Calculated properties

Calculations on Ac5Ta2O12 [C2/m] with DFT-r2SCAN yield a Ta-site μ_spin magnitude (incl. SOC) of 0.17 μ_B.

Calculations on CoPt7 [Fm-3m] with DFT-r2SCAN yield a Co-site μ_spin magnitude (incl. SOC) of 2.35 μ_B, a Pt-site μ_spin magnitude (incl. SOC) of 0.18 μ_B and a net spin magnetisation including spin-orbit coupling of 3.51 μB per formula unit.